Computed values

* peroxide-type STH defect (q = +2) in a-InGaZnO (In/Ga/Zn = 3/2/1), on atoms within a few Å of an O site at the top of the valence band, originally bonded to Zn at 1.90 Å, In at 2.08 Å, In at 2.10 Å, Fermi level at the conduction band minimum, against the perfect film: HISS (remark: a learned potential made the glass; not checked against measurements, and a related check on crystals missed; one site in one model) formation energy (charge +2) 3.81 eV
* cleavage of the In–P bond by HF in water for the InCl$_{2}$(H$_{2}$O)-PH$_{2}$ cluster model of InP, 3 further explicit waters, etchant at 1 mol/L, a path on which the metal first binds the new group: r2SCAN-D4/SMD//B3LYP-D4 (remark: this method missed its lab check; includes the metal's uptake of water; the metal may hold too few waters) Gibbs energy of the product complex relative to the separated reactants (25 °C) 6.4 kJ/mol
* the gas-phase dissociation YH(OMe)2 → Y(OMe)2 + H: B2GP-PLYP-D3(BJ)//ωB97X-D3(BJ) (remark: not checked against measurements) bond dissociation energy at 0 K 2.80 eV
* YAG (Al$_{5}$Y$_{3}$O$_{12}$), carbon on the yttrium site ($\mathrm{C_{Y}}$): G₀W₀@r2SCAN + r2SCAN relaxation energies (remark: the host's gap may be too narrow; not converged with the cell's size; not checked against measurements) transition level above valence band (+1/0) 4.04 eV, transition level above valence band (0/-1) 4.44 eV, transition level above valence band (-1/-2) 5.83 eV
* gas-phase reaction In(iBu)3 → In(iBu)2 + iBu: ωB97M-V//PBE0-D3(BJ) (remark: not checked against measurements) bond dissociation enthalpy at 298 K 256.2 kJ/mol, Gibbs energy of reaction at 298 K and 1 bar 195 kJ/mol, Gibbs energy of reaction at 500 K and 1 bar 151 kJ/mol, Gibbs energy of reaction at 700 K and 1 bar 106 kJ/mol
* H$_{2}$S on p(2×1)-O/W(110), 0.5 ML O in threefold hollows, coverage 0.88 per nm², intact: r2SCAN+rVV10 (remark: at best metastable, as a reacted form is lower in r2SCAN+rVV10) deformation energy of the surface 0.22 eV, deformation energy of the adsorbate 0.01 eV, interaction energy of the deformed adsorbate and surface -0.99 eV, nonlocal dispersion term of the adsorption energy -0.24 eV, zero-point energy change on adsorption 0.09 eV, highest harmonic wavenumber of the adsorbate 2569 cm-1
* (2×2)-O_hcp/Ru(0001) at θ_O = 0.25, F atom (in a molecule with no bond to the surface; bonded to Cl; F-Cl 1.70 Å) of intact adsorbed ClF3, coverage 0.99 per nm²: r2SCAN ΔSCF on r2SCAN+rVV10 geometries (remark: its lab check passed, but had no case like this; partly dissociated, with a bond stretched by over 18%; at best metastable, as a reacted form is lower; a charge-transfer final state, so the main line may lie higher) core-level F 1s binding energy (from the Fermi level, calibrated to one measured line) 683.03 eV
* gaseous [BCl2(OtBu)]2: PBE0-D3(BJ) B-Cl distance (centre to ligand) 1.815 Å, B-O distance (centre to ligand) 1.510 Å, intrinsic atomic orbital charge on the central B 0.33 e, Bader charge on the central B 2.20 e, distance between the two central atoms 2.194 Å
* free-standing (001) slab of polar orthorhombic (Pca21) HfO$_{2}$ with 6 cation layers, polar axis c, with 2 × (F⁻ added on the positive face and O replaced by F on the negative face) per 26 Å² cell, faces named by its polarization as cut: r2SCAN+rVV10 (remark: not checked against measurements; the film left that phase as it relaxed, and what it became depends on the search) mean bond length of F bound to 2 cations (at the polarization's positive face) 2.13 Å, mean Bader charge of F bound to 2 cations (at the polarization's positive face) -0.75 e, mean bond length of O bound to 2 cations (at the polarization's positive face) 1.96 Å, mean Bader charge of O bound to 2 cations (at the polarization's positive face) -1.23 e, mean bond length of O bound to 3 cations (at the polarization's positive face) 2.09 Å, mean Bader charge of O bound to 3 cations (at the polarization's positive face) -1.30 e
* m-phase Hf$_{0.5}$Zr$_{0.5}$O$_{2}$ (P21/c) with a titanium content of 25% of all cations, stress-free, one quasi-random Hf12Zr12Ti8O64 cell: r2SCAN+rVV10 (remark: not checked against measurements) mean optical permittivity 5.20
* reactant complex of the gas-phase protolysis MoO2Br2 + HN(CH3)2 → MoO2(N(CH3)2)Br + HBr, singlet: PW6B95-D3(BJ)//ωB97X-D3(BJ) (remark: not checked against measurements) enthalpy at 298 K relative to the separated reactants -84.0 kJ/mol
* ZnInGaO4 [R3m], Rh on In's site, in the growth that favours it most, with chemical potentials relative to the elements of -0.73 eV for Rh and -2.98 eV for In: r2SCAN with HSE06 band edges (remark: the defect may not keep this charge in a larger cell; not checked against measurements) formation energy with Fermi level at valence band top (charge +3) -0.83 eV
* gas-phase ligand exchange between Zn(C$_{2}$H$_{5}$)$_{2}$ and AlH$_{3}$ to form ZnH(C$_{2}$H$_{5}$) and AlH$_{2}$(C$_{2}$H$_{5}$): ωB97X-D3(BJ) Zn-H distance (new bond in the first product) 1.54 Å, Zn-H Mayer bond order (new bond in the first product) 0.94, Hirshfeld charge on the Zn in the first product 0.41 e, Al-C distance (new bond in the second product) 1.95 Å, Al-C Mayer bond order (new bond in the second product) 1.03, Hirshfeld charge on the Al in the second product 0.51 e
* extra Li atom in OSG (SiCOH) with a methyl group on every Si, charge +1, mean over cells: DD-PBE0 on r2SCAN geometries (remark: not checked against measurements; the glass is a bond-switching model) barrier to migrate 10 Å from its lowest site 0.88 eV
* beta-Si$_{3}$N$_{4}$ [P6$_{3}$/m, No. 176], oxygen at an interstitial site ($\mathrm{O_{i}}$), in the lowest form on its migration path: PBEsol (remark: a rival form or path lies close; not checked against measurements) lowest principal value of the elastic dipole (positive if it expands the crystal) (charge -2, Fermi level at the valence band top) -2.3 eV, middle principal value of the elastic dipole (positive if it expands the crystal) (charge -2, Fermi level at the valence band top) 2.7 eV, highest principal value of the elastic dipole (positive if it expands the crystal) (charge -2, Fermi level at the valence band top) 13.8 eV
* 4H-SiC [P63mc], vacancy of Si next to interstitial F, 4H polytype, charge -1, spin 1, on the hexagonal site of Si, about Cs symmetry, nucleus: Si with 4 C at 1.82 to 1.90 Å, 1.82 Å from the atom with the most spin: DD-PBE0 on HSE06 geometries (remark: the isotropic part lacks core polarization) isotropic ²⁹Si hyperfine coupling a 10.8 MHz, axial ²⁹Si hyperfine coupling b (A∥ = a + 2b) 0.25 MHz